r2SCAN + Landauer transport predicts that P at the [1-10]-tilt Σ3 (112) coherent twin boundary in body-centered cubic Mo (dopant on Mo site, 2.74 dopant atoms/nm²) (remark: this method missed its lab check on pure metals' clean boundaries; may not be converged) has a specific resistance added to the clean boundary's of 0.276 fΩ m², a specific resistance of 0.937 fΩ m², a mean electron reflection probability of 52.9 % and a Landauer conductance per area of 0.5649 ×10¹⁵ S/m².
LDA + Landauer transport predicts that Co at the Σ7 (321)[-111] symmetric tilt grain boundary in bcc W (substituting for W, 1.06 solute atoms per nm²) (remark: the same calculation in r2SCAN missed its lab check on pure metals' clean boundaries; what a magnetic solute adds depends strongly on the functional; the functionals differ on the solute's moment; may not be converged; its magnetic state is unsure) has a specific resistance added to the clean boundary's of 0.050 fΩ m², a specific resistance of 1.11 fΩ m², a mean electron reflection probability of 51.4 % and a Landauer conductance per area of 0.4627 ×10¹⁵ S/m².
r2SCAN + Landauer transport predicts that Co substituting for Al at the Σ3 (112)[1-10] symmetric tilt grain boundary in CsCl-type NiAl (4.98 solute atoms per nm²) (remark: this method missed its lab check on pure metals' clean boundaries; the solute changed the boundary's structure; the functionals differ widely on the added resistance; what a magnetic solute adds depends strongly on the functional; the functionals differ on the solute's moment; may not be converged) has a specific resistance added to the clean boundary's of 0.197 fΩ m², a specific resistance of 0.487 fΩ m², a mean electron reflection probability of 33.8 % and a Landauer conductance per area of 0.6931 ×10¹⁵ S/m².
LAK + Landauer transport gives interstitial O at the asymmetric 52.2° grain boundary (3 -4 0)/(2 -11 10) (Σ75) in fcc Ir (site ranked 2 of 132 from the most stable by a learned potential, 0.9 solute atoms per nm²) (remark: the same calculation in r2SCAN missed its lab check on pure metals' clean boundaries) a specific resistance added to the clean boundary's of 0.013 fΩ m², a specific resistance of 0.629 fΩ m², a mean electron reflection probability (incident from the (3 -4 0) grain) of 55.9 %, a mean electron reflection probability (incident from the (2 -11 10) grain) of 55.2 % and a Landauer conductance per area of 0.8838 ×10¹⁵ S/m².
LAK + Landauer transport gives Zn substituting for Al at the (101)[010] symmetric tilt grain boundary in θ-CuAl2 (4.34 solute atoms per nm²) (remark: the same calculation in r2SCAN missed its lab check on pure metals' clean boundaries; a lower structure of the clean boundary exists; may not be converged) a specific resistance added to the clean boundary's of -0.063 fΩ m², a specific resistance of 0.614 fΩ m², a mean electron reflection probability of 37.0 % and a Landauer conductance per area of 0.6028 ×10¹⁵ S/m².
r2SCAN + Landauer transport gives interstitial nitrogen at an asymmetric 70° grain boundary in hexagonal close-packed ruthenium, boundary planes (10 -6 -4 1)/(8 -6 -2 -9) (site no. 16 of 130 in order of increasing energy from a machine-learning potential, 0.99 solutes per nm²) (remark: this method missed its lab check on pure metals' clean boundaries) a specific resistance added to the clean boundary's of -0.013 fΩ m², a specific resistance of 0.747 fΩ m², a mean electron reflection probability (incident from the (10 -6 -4 1) grain) of 51.1 %, a mean electron reflection probability (incident from the (8 -6 -2 -9) grain) of 57.0 % and a Landauer conductance per area of 0.7245 ×10¹⁵ S/m².
r2SCAN + Landauer transport predicts that W substituting for Al at the Σ3 (112)[1-10] symmetric tilt grain boundary in CsCl-type RuAl (solute coverage 1.15 atoms/nm²) (remark: this method missed its lab check on pure metals' clean boundaries; may not be converged) has a specific resistance added to the clean boundary's of 0.053 fΩ m², a specific resistance of 0.708 fΩ m², a mean electron reflection probability of 49.1 % and a Landauer conductance per area of 0.6935 ×10¹⁵ S/m².
LAK + Landauer transport gives W replacing Si at a (110) twin boundary in NiSi (MnP-type) (solute coverage 1.47 atoms/nm²) (remark: the same calculation in r2SCAN missed its lab check on pure metals' clean boundaries; may not be converged) a specific resistance added to the clean boundary's of 0.39 fΩ m², a specific resistance of 1.57 fΩ m², a mean electron reflection probability of 48.5 % and a Landauer conductance per area of 0.3083 ×10¹⁵ S/m².